Cd3HgTe4 (Amm2, No. 38)
functional: MS-PBEl
formation energy: -0.36 eV per atom

Sc5SeS4 (R-3m)
functional: DFT-PBEsol
density of states within about 0.4 eV of the Fermi level: 0.537 states/eV per atom

Sc3Pt4In (R-3m), (10-10) surface, 4.0 Å film
functional: HSE12s
work function: 3.48 eV

L12 Ni3Fe (Pm-3m), Ir substituting for Ni, 1 in 24
functional: DFT-r2SCAN
density of states within about 0.4 eV of the Fermi level: 0.593 states/eV per atom
spin polarisation near the Fermi level: -54.95 %
largest spin moment on one atom: 3.219 μB

Cu2HgSiSSe3 (Cm, No. 8)
functional: HISS
calculated band gap: 1.56 eV

Cs2MoOBr5 (I4mm, No. 107)
functional: DFT-HSE06
formation energy: -1.53 eV per atom

Sr4S3 (R-3m, No. 166)
functional: DFT-PBEsol
elastic constant C33: 70.36 GPa
elastic constant C44: 15.35 GPa
Poisson's ratio (Hill average): 0.280
longitudinal speed of sound in a polycrystal: 4.311 km/s
transverse speed of sound in a polycrystal: 2.382 km/s
elastic Debye temperature: 253.2 K

TaNiGa (P-62m), (10-10) surface, 5.4 Å film
functional: DFT-HSE06
work function: 4.24 eV

As2Te5 (C2/m, No. 12)
functional: DFT (LDA)
density of states within about 0.4 eV of the Fermi level: 0.248 states/eV per atom

Ba2Mn2As2O (C2/m, No. 12)
functional: LDA+U
calculated widest gap near the Fermi level: 0.980 eV
calculated gap between filled and empty levels: 0.980 eV

Al6As5Sb (C222, No. 21), neutral point defect As_Al (next to 3 As and 1 Sb), 24-atom simulation cell, with respect to the elemental phases
functional: r2SCAN+D4
formation energy: 2.37 eV

CrRh3, (100) film, about 8 Å thick
functional: DFT-PBEsol
work function: 4.96 eV